diamond cubic Si (Fd-3m), C on Si's site next to interstitial O, charge 0, Cs symmetry, local vibrational mode: the 2nd highest of 5 by HSE06 at r2SCAN's lattice → harmonic wavenumber (64-site cell, one k-point) 695 cm-1
amorphous In-Zn oxide (In:Zn = 1:5), metal atom (of those within 4 Å) whose 1s level changes most at an O vacancy (charge +2) by HSE06 ΔSCF on r2SCAN geometries (remark: not checked against measurements; a learned potential made the glass; some sites include a lasting rearrangement of the glass) → scatter (1σ) of the core-level Zn 2p binding-energy shift (over 7 sites where that is Zn) 0.43 eV
gas-phase reaction BMe2(nPr) → BHMe2 + propene by transition-state theory on CCSD(T)//ωB97M-V (remark: not checked against measurements) → log10 of the high-pressure rate constant in s⁻¹ (200 °C) -2.8, log10 of the high-pressure rate constant in s⁻¹ (300 °C) -0.1, log10 of the high-pressure rate constant in s⁻¹ (400 °C) 1.8
hydrogen-terminated Si(001)-2×1 surface, reaction SiH3CH3(g) + H* → SiH2CH3* + H2(g) (exchange with a surface group; the two bonds swap partners) at a surface Ge atom next to Si, slab area 2.36 nm² per cell by r2SCAN+rVV10 (remark: not checked against measurements) → adsorption energy before reaction (negative if bound) -0.25 eV, reaction energy (from the separated reactants to the separated products) -0.34 eV
hydroxyl-covered (0001) face of alpha-Al2O3 bearing 15.3 bridged OH groups per square nanometre, surface O atom (bonded to H and 2 Al, and to Al of the adsorbate; donating 2 H bonds to O; 0.1 Å above the adsorbate-free surface's top heavy atom) beside the adsorbed product of the step O-AlMe2* + O3 → O-AlMe(OOOMe)* (earlier: AlMe3 monomer binds at O-H and loses Me as CH4), at a coverage of 0.73/nm² by HSE06 ΔSCF on r2SCAN+rVV10 geometries (remark: its lab check passed, but had no case like this; the product may have lower forms) → core-level O 1s binding energy (from the vacuum level of the adsorbate-free surface, calibrated to one measured line) 536.19 eV, core-level O 1s binding-energy shift (relative to the substrate's own line) 2.04 eV
W5Si3 (I4/mcm), point defect W_{i} by GGA-PBEsol (remark: the same calculation in r2SCAN missed its lab check on diffusion in compounds; its lowest form is W on Si's site plus Si interstitial; a lower path may exist) → saddle-point energy relative to the unreconstructed defect (along c) 1.54 eV
dissociation of adsorbed CCHCH2CCCH2CHC into adsorbed CCHCH2CCCHCHC and H on Ir(211) by harmonic transition-state theory on optB88-vdW//rev-vdW-DF2 (remark: the same calculation in rev-vdW-DF2 missed its lab check on barriers) → log10 of the forward rate constant in s⁻¹ (200 °C) 9.0, log10 of the forward rate constant in s⁻¹ (300 °C) 9.8, log10 of the forward rate constant in s⁻¹ (400 °C) 10.4, log10 of the backward rate constant in s⁻¹ (300 °C, per site at unit coverages) 3.3
β-Si3N4(0001) (NH2: 6.0 nm⁻², NH: 6.0 nm⁻²), band of the antisymmetric N-H stretch of NH2 bonded to Si (one mode per cell) at the reacting site before the step N-MoF5* + N2H4 → N-MoF4(NHNH2)* + HF (earlier: MoF6 binds at N-H and loses F as HF; one surface proton had also moved), supercell cross-section 1.5 nm² by r2SCAN+rVV10 (remark: not checked against measurements) → infrared intensity (per cell, field normal to the surface) 0.2 km/mol
wurtzite GaN co-doped with Ca (25% of cation sites) and Ge (25% of cation sites), stress-free, Ga24Ca12Ge12N48 SQS supercell, one configuration by r²SCAN (remark: not checked against measurements) → electromechanical coupling kt² 4.1 %
Ru(0001) (clean surface), NH3 adsorbed, 10 Pa gas pressure, 1.01 nm² cell by transition-state theory on rev-vdW-DF2//r2SCAN+rVV10 (remark: this method missed its lab check on desorption) → log10 of the equilibrium fractional coverage by the intact molecule, ignoring reactions (250 °C) -0.7
aqueous cleavage of the Si-O bond of Si(OH)3-OPO(OH)2 (a cluster model of phosphosilicate glass) by HF with H3O⁺, associative reaction path, 1 M etchant as a preformed complex, 3 added explicit waters by ωB97M-V/C-PCM//B3LYP-D4 (remark: this method missed its lab check) → Gibbs energy of the reactant complex relative to the separated reactants (25 °C) 10.0 kJ/mol, Gibbs energy of the first transition state relative to the separated reactants (Si-F forms and 2 H transfers, 25 °C) 40.1 kJ/mol, Gibbs energy of the first intermediate relative to the separated reactants (adduct, 25 °C) -22.7 kJ/mol, Gibbs energy of the second transition state relative to the separated reactants (H transfer, 25 °C) -1.4 kJ/mol, Gibbs energy of the second intermediate relative to the separated reactants (adduct, 25 °C) -9.2 kJ/mol, Gibbs energy of the third transition state relative to the separated reactants (Si-O breaks, 25 °C) -4.2 kJ/mol
dissociation of adsorbed CH3N(C)CH2CH(CH3)O into adsorbed CH3N(C)CH2CH(CH2)O and H on Ni(111) by rev-vdW-DF2 → C-H distance in the transition state (breaking bond) 1.60 Å, magnitude of the transition state's imaginary frequency (rigid slab) 758 cm-1, net Bader charge on the adsorbate in the transition state -0.89 e, zero-point correction to the forward barrier -0.18 eV
gaseous MnCpF, name: (cyclopentadienyl)fluoromanganese by binary-encounter-Bethe (BEB) theory on Hartree-Fock orbitals with an ωB97M-V threshold (remark: not checked against measurements; its ionization threshold is unsure; Hartree-Fock's electronic state may differ from DFT's) → electron-impact ionization rate coefficient (Maxwellian electrons, kT = 2 eV) 5e-16 m³/s, electron-impact ionization rate coefficient (Maxwellian electrons, kT = 3 eV) 3.3e-15 m³/s, electron-impact ionization rate coefficient (Maxwellian electrons, kT = 5 eV) 1.8e-14 m³/s, electron-impact ionization rate coefficient (Maxwellian electrons, kT = 10 eV) 9.2e-14 m³/s
low-density amorphous InGaZnO4 (5.53 g/cm³), O atom (bonded to 3 In and 1 Zn; to 4 In without the defect; 3.00 Å from the defect) at an O vacancy (charge +2; the missing O was bonded to 2 In and 2 Zn; nearest metals In at 2.0 Å, Zn at 2.5 Å, In at 2.6 Å, Zn at 3.1 Å and Zn at 3.3 Å) by HSE06 on r2SCAN geometries (remark: such values missed their lab check; a learned potential made the glass; includes a lasting rearrangement of the glass) → quadrupole coupling C_Q of ¹⁷O 3.81 MHz
La3Ni3Zn (Cmcm), r²SCAN geometry, a < b < c setting by r2SCAN with spin–orbit coupling → ballistic conductance per area (across the (001) plane) 0.323 ×10¹⁵ S/m², ballistic conductance per area (across the (100) plane) 0.431 ×10¹⁵ S/m², ballistic conductance per area (across the (010) plane) 0.284 ×10¹⁵ S/m², ballistic conductance per area (across the (110) plane) 0.414 ×10¹⁵ S/m², ballistic conductance per area (across the (101) plane) 0.428 ×10¹⁵ S/m², ballistic conductance per area (across the (011) plane) 0.317 ×10¹⁵ S/m²
a free-standing (101) film of 6 cation layers cut from polar orthorhombic (Pmn21) HfO2, indexed on a 3.4 × 5.1 × 3.8 Å cell, with 1 × (F⁻ added on the positive face and O replaced by F on the negative face) per 26 Å² cell by HSE06 on r2SCAN+rVV10 geometries (remark: not checked against measurements) → energy of the crystal that it was cut from relative to the bulk monoclinic (P21/c) phase 135.6 meV per cation